Calculated properties

Within r2SCAN+U, Ba3CrO5 in I4/mcm is found to have a ρ_calc of 5.81 g/cm3 and a formation energy with respect to competing phases of -9 meV/atom.
Within r2SCAN+rVV10, BaSn3S4 in Pm is found to have a ρ_calc of 4.89 g/cm3, a formation energy with respect to competing phases of 43 meV/atom and a cohesive energy of 4.08 eV/atom.
LiSbO3 in R-3 was studied in r2SCAN, where its ρ_calc equals 5.18 g/cm3 and its cohesive energy equals 4.35 eV/atom.
C6H3O4N2Cl in P21/c was studied in r2SCAN+rVV10, where its ρ_calc equals 1.78 g/cm3, its formation energy with respect to competing phases equals 640 meV/atom and its cohesive energy equals 4.81 eV/atom.